Computed values

Formula; Symmetry; Case; Theory; Result
Pt2LaP; #65; lattice parameters set to LaRh2P values; DFT-PBEsol; "mean distance to the nearest neighbour 2.499 Å; mean distance from the Pt site to its first shell of neighbours 2.399 Å"
Al3Ni3Ru2Si2; #38; (001) biaxial strain, ε∥ = +3%, ε⊥ = 0; DFT-r2SCAN; "mean distance to the nearest neighbour 2.472 Å; shortest distance from Al to its first shell of neighbours 2.519 Å; longest distance from Al to its first shell of neighbours 3.010 Å"
Hf2AgCuK2Se6; #38; lattice parameters set to K2CuAgHf2S6 values; DFT-r2SCAN; "mean distance to the nearest neighbour 2.597 Å; mean distance from the Se site to its first shell of neighbours 2.590 Å"
MnAg2; C2/m; +1.5% biaxial strain in the (010) plane, other dimensions held; DFT-PBEsol; "mean distance to the nearest neighbour 2.791 Å; shortest distance from Ag to its first shell of neighbours 2.813 Å; longest distance from Ag to its first shell of neighbours 2.946 Å"
ZrSnPb2O6; #123; lattice parameters set to Pb2SnTiO6 values; DFT-r2SCAN; "mean distance to the nearest neighbour 2.159 Å; mean distance from the Zr site to its 6 nearest neighbours 2.016 Å"
TaS2; #166; +1.5% [11-20]/[0001] shear strain; r2SCAN+D3(BJ); "mean distance to the nearest neighbour 2.465 Å; shortest distance from Ta to its first shell of neighbours 2.465 Å; longest distance from Ta to its first shell of neighbours 2.465 Å"
permingeatite (Cu3SbSe4); -; +2% strain along [001], no Poisson relaxation; DFT-r2SCAN; "mean distance to the nearest neighbour 2.443 Å; shortest distance from Se to its first shell of neighbours 2.416 Å; longest distance from Se to its first shell of neighbours 2.624 Å"
ZrCr6Ge6; P6/mmm; -2.25% uniaxial strain along [0001], other dimensions held; DFT-r2SCAN; "mean distance to the nearest neighbour 2.502 Å; shortest distance from Zr to its first shell of neighbours 2.773 Å; longest distance from Zr to its first shell of neighbours 3.208 Å"